Calculations on CuCoF4 (space group I4/mcm) with r²SCAN+U yield an electric field gradient Vzz at Cu of -17.4 ×10²¹ V/m², an EFG asymmetry parameter η at the Cu site of 0.04, a size of the Cu NMR quadrupolar coupling CQ of 92.6 MHz, a highest nuclear quadrupole resonance frequency of copper of 46.3 MHz, an electric field gradient Vzz at Co of 1.59 ×10²¹ V/m² and an EFG asymmetry parameter η at the Co site of 0.00.

With r2SCAN meta-GGA, we obtain for Hf3O8Sn (space group P2) an electric field gradient Vzz at Sn of 3.62 ×10²¹ V/m² and an EFG asymmetry parameter η at the Sn site of 0.38.

Calculations on Al3Ta2Ti3 (space group Immm) with r2SCAN meta-GGA yield an electric field gradient Vzz at Ta of -3.30 ×10²¹ V/m², an EFG asymmetry parameter η at the Ta site of 0.64, a size of the Ta NMR quadrupolar coupling CQ of 253 MHz and a highest nuclear quadrupole resonance frequency of tantalum of 51.8 MHz.

With r²SCAN+U, we obtain for GeMoO5Sr (space group C2/c) an electric field gradient Vzz at Sr of 9.72 ×10²¹ V/m², an EFG asymmetry parameter η at the Sr site of 0.03, a size of the Sr NMR quadrupolar coupling CQ of 71.7 MHz, a highest nuclear quadrupole resonance frequency of strontium of 11.9 MHz, an electric field gradient Vzz at Ge of 1.98 ×10²¹ V/m² and an EFG asymmetry parameter η at the Ge site of 0.08.

Calculations on Ni6GaSi (space group P4/mmm) with r2SCAN meta-GGA yield an electric field gradient Vzz at Ga of 0.67 ×10²¹ V/m², an EFG asymmetry parameter η at the Ga site of 0.00, a size of the Ga NMR quadrupolar coupling CQ of 2.78 MHz, a highest nuclear quadrupole resonance frequency of gallium of 1.39 MHz, an electric field gradient Vzz at Si of -0.31 ×10²¹ V/m² and an EFG asymmetry parameter η at the Si site of 0.00.

With r2SCAN meta-GGA, we obtain for Ca3In3Pd2 (space group P-62m) an electric field gradient Vzz at Ca of 1.72 ×10²¹ V/m², an EFG asymmetry parameter η at the Ca site of 0.54, a size of the Ca NMR quadrupolar coupling CQ of 1.70 MHz, a highest nuclear quadrupole resonance frequency of calcium of 0.353 MHz, an electric field gradient Vzz at Pd of 11.7 ×10²¹ V/m² and an EFG asymmetry parameter η at the Pd site of 0.00.

With r2SCAN meta-GGA, we obtain for BiGa2Sc5 (space group I4/mcm) an electric field gradient Vzz at Ga of 5.37 ×10²¹ V/m², an EFG asymmetry parameter η at the Ga site of 0.54, a size of the Ga NMR quadrupolar coupling CQ of 22.2 MHz, a highest nuclear quadrupole resonance frequency of gallium of 11.6 MHz, an electric field gradient Vzz at Bi of 5.76 ×10²¹ V/m² and an EFG asymmetry parameter η at the Bi site of 0.00.

With r²SCAN+rVV10, we obtain for Br2CaHg (space group R-3m) an electric field gradient Vzz at Ca of 0.46 ×10²¹ V/m², an EFG asymmetry parameter η at the Ca site of 0.00, a size of the Ca NMR quadrupolar coupling CQ of 0.458 MHz, a highest nuclear quadrupole resonance frequency of calcium of 0.098 MHz, an electric field gradient Vzz at Br of -0.92 ×10²¹ V/m² and an EFG asymmetry parameter η at the Br site of 0.00.

With r2SCAN meta-GGA, we obtain for Pd6ScTl (space group P4/mmm) an electric field gradient Vzz at Sc of -1.36 ×10²¹ V/m², an EFG asymmetry parameter η at the Sc site of 0.00, a size of the Sc NMR quadrupolar coupling CQ of 7.21 MHz, a highest nuclear quadrupole resonance frequency of scandium of 1.55 MHz, an electric field gradient Vzz at Tl of 7.57 ×10²¹ V/m² and an EFG asymmetry parameter η at the Tl site of 0.00.

With r²SCAN+rVV10, we obtain for AcRb2S4Sc (space group P2/m) an electric field gradient Vzz at Sc of 1.66 ×10²¹ V/m², an EFG asymmetry parameter η at the Sc site of 0.77, a size of the Sc NMR quadrupolar coupling CQ of 8.84 MHz, a highest nuclear quadrupole resonance frequency of scandium of 1.77 MHz, an electric field gradient Vzz at Ac of -21.3 ×10²¹ V/m² and an EFG asymmetry parameter η at the Ac site of 0.94.

Calculations on Bi2CaCs2Yb (space group P-4m2) with r²SCAN+rVV10 yield an electric field gradient Vzz at Cs of 0.22 ×10²¹ V/m², an EFG asymmetry parameter η at the Cs site of 0.26, a size of the Cs NMR quadrupolar coupling CQ of 0.019 MHz, a highest nuclear quadrupole resonance frequency of cesium of 0.004 MHz, an electric field gradient Vzz at Ca of 1.61 ×10²¹ V/m² and an EFG asymmetry parameter η at the Ca site of 0.00.

Calculations on Cu4Si4YZr2 (space group Immm) with r2SCAN meta-GGA yield an electric field gradient Vzz at Y of 1.11 ×10²¹ V/m², an EFG asymmetry parameter η at the Y site of 0.30, an electric field gradient Vzz at Zr of 3.75 ×10²¹ V/m², an EFG asymmetry parameter η at the Zr site of 0.37, a size of the Zr NMR quadrupolar coupling CQ of 15.9 MHz and a highest nuclear quadrupole resonance frequency of zirconium of 4.66 MHz.

Calculations on I6InU (space group C2/m) with r²SCAN+rVV10 yield an electric field gradient Vzz at In of 6.22 ×10²¹ V/m², an EFG asymmetry parameter η at the In site of 0.20, a size of the In NMR quadrupolar coupling CQ of 116 MHz and a highest nuclear quadrupole resonance frequency of indium of 19.3 MHz.

Calculations on F3OSb (space group P4_2/mnm) with r²SCAN+rVV10 yield an electric field gradient Vzz at Sb of -15.7 ×10²¹ V/m², an EFG asymmetry parameter η at the Sb site of 0.52, a size of the Sb NMR quadrupolar coupling CQ of 206 MHz, a highest nuclear quadrupole resonance frequency of antimony of 59.0 MHz, an electric field gradient Vzz at O of 18.2 ×10²¹ V/m² and an EFG asymmetry parameter η at the O site of 0.04.

With r2SCAN meta-GGA, we obtain for Na2O12SrV4 (space group P4/nbm) an electric field gradient Vzz at Na of 0.95 ×10²¹ V/m², an EFG asymmetry parameter η at the Na site of 0.02, a size of the Na NMR quadrupolar coupling CQ of 2.39 MHz, a highest nuclear quadrupole resonance frequency of sodium of 1.19 MHz, an electric field gradient Vzz at Sr of 4.05 ×10²¹ V/m² and an EFG asymmetry parameter η at the Sr site of 0.00.

With r2SCAN meta-GGA, we obtain for Al2Hf (space group I4_1/amd) an electric field gradient Vzz at Hf of -8.30 ×10²¹ V/m², an EFG asymmetry parameter η at the Hf site of 0.49, a size of the Hf NMR quadrupolar coupling CQ of 676 MHz and a highest nuclear quadrupole resonance frequency of hafnium of 141 MHz.

With r2SCAN meta-GGA, we obtain for Ba4C3Cs3F5O9 (space group P6_3mc) an electric field gradient Vzz at Cs of -1.07 ×10²¹ V/m², an EFG asymmetry parameter η at the Cs site of 0.27, a size of the Cs NMR quadrupolar coupling CQ of 0.089 MHz, a highest nuclear quadrupole resonance frequency of cesium of 0.019 MHz, an electric field gradient Vzz at C of 2.91 ×10²¹ V/m² and an EFG asymmetry parameter η at the C site of 0.06.

With r2SCAN meta-GGA, we obtain for RhSe2Ti6 (space group P-62m) an electric field gradient Vzz at Rh of 16.0 ×10²¹ V/m², an EFG asymmetry parameter η at the Rh site of 0.00, an electric field gradient Vzz at Se of -4.01 ×10²¹ V/m² and an EFG asymmetry parameter η at the Se site of 0.00.

With r2SCAN meta-GGA, we obtain for S6Sc2Tl3U (space group C2/m) an electric field gradient Vzz at Sc of 0.42 ×10²¹ V/m², an EFG asymmetry parameter η at the Sc site of 0.45, a size of the Sc NMR quadrupolar coupling CQ of 2.24 MHz and a highest nuclear quadrupole resonance frequency of scandium of 0.469 MHz.

With r2SCAN meta-GGA, we obtain for KO8Ru2 (space group C2/m) an electric field gradient Vzz at K of 1.62 ×10²¹ V/m², an EFG asymmetry parameter η at the K site of 0.41, a size of the K NMR quadrupolar coupling CQ of 2.36 MHz, a highest nuclear quadrupole resonance frequency of potassium of 1.21 MHz, an electric field gradient Vzz at Ru of -2.70 ×10²¹ V/m² and an EFG asymmetry parameter η at the Ru site of 0.27.

With r2SCAN meta-GGA, we obtain for La2ScPt4Si3 (space group P-4m2) an electric field gradient Vzz at La of 8.58 ×10²¹ V/m², an EFG asymmetry parameter η at the La site of 0.30, a size of the La NMR quadrupolar coupling CQ of 42.8 MHz, a highest nuclear quadrupole resonance frequency of lanthanum of 9.08 MHz, an electric field gradient Vzz at Sc of 4.10 ×10²¹ V/m² and an EFG asymmetry parameter η at the Sc site of 0.00.

Calculations on Sc8GaC4 (space group I4/m) with r2SCAN meta-GGA yield an electric field gradient Vzz at Ga of 4.89 ×10²¹ V/m², an EFG asymmetry parameter η at the Ga site of 0.00, a size of the Ga NMR quadrupolar coupling CQ of 20.2 MHz, a highest nuclear quadrupole resonance frequency of gallium of 10.1 MHz, an electric field gradient Vzz at C of 0.81 ×10²¹ V/m² and an EFG asymmetry parameter η at the C site of 0.23.

Calculations on AcTe6Th (space group Amm2) with r²SCAN+rVV10 yield an electric field gradient Vzz at Ac of 0.67 ×10²¹ V/m², an EFG asymmetry parameter η at the Ac site of 0.69, an electric field gradient Vzz at Th of -13.7 ×10²¹ V/m², an EFG asymmetry parameter η at the Th site of 0.01, a size of the Th NMR quadrupolar coupling CQ of 1027 MHz and a highest nuclear quadrupole resonance frequency of thorium of 308 MHz.

With r2SCAN meta-GGA, we obtain for CdHfO6Te (space group P-31c) an electric field gradient Vzz at Te of 2.24 ×10²¹ V/m², an EFG asymmetry parameter η at the Te site of 0.00, an electric field gradient Vzz at O of 10.3 ×10²¹ V/m², an EFG asymmetry parameter η at the O site of 0.45, a size of the O NMR quadrupolar coupling CQ of 6.40 MHz and a highest nuclear quadrupole resonance frequency of oxygen of 1.85 MHz.